We ran rev-vdW-DF2 on the reaction H2O* + Cl* → HCl* + OH* on Mo(321) precovered with 7.2 Cl per nm² (1.11 nm² cell) and found that its O-H bond length in the transition state (breaking bond) is 1.33 Å, its H-Cl bond length in the transition state (forming bond) is 1.45 Å, its magnitude of the imaginary frequency at the transition state in the rigid-slab approximation is 210 1/cm, its net QTAIM charge on the adsorbate in the transition state is -0.59 e and its ZPE correction to the forward barrier is -0.11 eV.
When H2O* + I* → HI* + OH* over the Al/Cu-terminated (101) face of theta-CuAl2 is calculated with rev-vdW-DF2, the O-H bond length in the transition state (breaking bond) is 1.58 Å, the H-I bond length in the transition state (forming bond) is 1.72 Å, the magnitude of the imaginary frequency at the transition state in the rigid-slab approximation is 51 1/cm, the net QTAIM charge on the adsorbate in the transition state is -0.83 e and the ZPE correction to the forward barrier is -0.13 eV.
We ran rev-vdW-DF2 on H2O* + Br* → HBr* + OH* on Mo/Si-terminated tetragonal MoSi2(110) and found that its O-H bond length in the transition state (breaking bond) is 2.79 Å, its H-Br bond length in the transition state (forming bond) is 1.45 Å, its magnitude of the imaginary frequency at the transition state in the rigid-slab approximation is 132 1/cm, its net QTAIM charge on the adsorbate in the transition state is -0.78 e and its ZPE correction to the forward barrier is -0.11 eV.
We ran rev-vdW-DF2 on the reaction H2O* + O* → 2 OH* on Rh(100) (remark: the saddle is mainly another motion than the bond's breaking) and found that its O-H bond length in the transition state (breaking bond) is 1.03 Å, its H-O bond length in the transition state (forming bond) is 1.56 Å, its magnitude of the imaginary frequency at the transition state in the rigid-slab approximation is 78 1/cm, its net QTAIM charge on the adsorbate in the transition state is -0.76 e and its ZPE correction to the forward barrier is 0.02 eV.